Calculated properties

## Sc8Se3S4 (space group C2/m)
r2SCAN meta-GGA results
energy of the lowest plasmon mode: 12.03 eV
hyperbolic window width: 0.00 eV